Calculated properties

formula; system; theory; remark; interfacial O–Zr contact density (O in the film, Zr in the electrode) [per nm²]; d_min(O_film–Zr_electrode) [Å]; ⟨d⟩ of O(film)–Zr(electrode) contacts [Å]; areal density of Zr(film)–Zr(electrode) contacts [per nm²]; d_min(film Zr–electrode Zr) [Å]; average length of contacts between film Zr and electrode Zr atoms [Å]
shorted metal-ferroelectric-metal structure of Pca2_1 ZrO2(001) with Zr(0001) as top and bottom electrodes; 8 cation planes thick, hcp Zr strained to fit the film, abrupt single-domain model, polarization counted from cubic fluorite, at the interface that the polarization points toward; r2SCAN+rVV10; "not checked against measurements; the electrode is strained by up to 6.2%; an electrode reconstructed; the film reconstructed here"; 22.5; 2.15; 2.29; 30.0; 3.05; 3.51